Task: estimate the PBEsol result for trigonal Be2CaAs2 in P-3m1, #164 (-1% strain applied along the [0001] axis).
Answer: energy relative to the unstrained cell 0.781 meV/atom and uniaxial stress, positive in tension -1.357 GPa

Task: estimate the PBE result for Ge3Si3N8 in P-6 (-1% biaxial strain in the (0001) plane).
Answer: energy relative to the unstrained cell 3.296 meV/atom and mean in-plane stress, positive in tension -4.591 GPa

Task: estimate the PBE result for Mg3HgO4 in Cmmm (-1.5% biaxial strain in the (100) plane).
Answer: energy relative to the unstrained cell 4.117 meV/atom and mean in-plane stress, positive in tension -3.821 GPa

Task: estimate the PW91 result for monoclinic Zn2CdMgO4 in Cm, #8 (-3% strain applied along the [010] axis).
Answer: energy relative to the unstrained cell 3.862 meV/atom and uniaxial stress, positive in tension -3.053 GPa

Q: What does PBE give for tetragonal TaTe4 in P4/mcc, #124 ((001) in-plane biaxial strain of -3.6%) (remark: doubtful)?
A: The energy relative to the unstrained cell is 26.61 meV/atom.

Q: What does PBEsol give for cubic perovskite RbZnF3 in Pm-3m (+1.5% shear strain between [110] and [001])?
A: The energy relative to the unstrained cell is 0.368 meV/atom and the shear stress is 0.573 GPa.

Q: What does PBE give for zinc-blende InSb in F-43m (+1% biaxial strain in the (001) plane)?
A: The energy relative to the unstrained cell is 1.123 meV/atom and the mean in-plane stress, positive in tension is 0.503 GPa.

Task: estimate the Tersoff (force field) result for 51R-SiC in R3m (+2% biaxial strain in the (0001) plane).
Answer: energy relative to the unstrained cell 14.67 meV/atom and mean in-plane stress, positive in tension 11.21 GPa

Task: estimate the PET-MAD-S 1.6 (machine-learned potential) result for tetragonal TiNbSn2O6 in I4mm, #107 ((001) in-plane biaxial strain of -1.5%).
Answer: energy relative to the unstrained cell 2.525 meV/atom and mean in-plane stress, positive in tension -1.193 GPa

Task: estimate the PBE+D3(BJ) result for orthorhombic Mo3NbS8 in Imm2, #44 ((001) in-plane biaxial strain of -0.5%).
Answer: energy relative to the unstrained cell 0.558 meV/atom and mean in-plane stress, positive in tension -0.760 GPa

Task: estimate the MACE-MPA-0 (machine-learned potential) result for SrCaCd4Sb4 in P-3m1 (+1% biaxial strain in the (0001) plane, other dimensions held).
Answer: energy relative to the unstrained cell 1.822 meV/atom and mean in-plane stress, positive in tension 0.938 GPa

Task: estimate the PET-OMat-S (machine-learned potential) result for orthorhombic NiCo2FeB4 in Amm2, #38 (+1.2% strain applied along the [001] axis).
Answer: energy relative to the unstrained cell 1.327 meV/atom and uniaxial stress, positive in tension 4.356 GPa

Q: What does r²SCAN give for cubic ZnS ((111) in-plane biaxial strain of +1%)?
A: The energy relative to the unstrained cell is 1.762 meV/atom and the mean in-plane stress, positive in tension is 1.557 GPa.

Q: What does PBE+D3(BJ) give for hexagonal ordered MoS1.5Te0.5 in P-6m2, #187 ((0001) in-plane biaxial strain of -2%)?
A: The energy relative to the unstrained cell is 10.99 meV/atom and the mean in-plane stress, positive in tension is -4.907 GPa.

Task: estimate the MACE-MPA-0 (machine-learned potential) result for Sr3Ti2SnO9 in P4/mmm (-2.4% uniaxial strain along [100]).
Answer: energy relative to the unstrained cell 6.335 meV/atom and uniaxial stress, positive in tension -6.838 GPa

Q: What does PBE give for Mg3SbBi in P3m1 (-1.6% biaxial strain in the (0001) plane)?
A: The energy relative to the unstrained cell is 3.665 meV/atom and the mean in-plane stress, positive in tension is -1.499 GPa.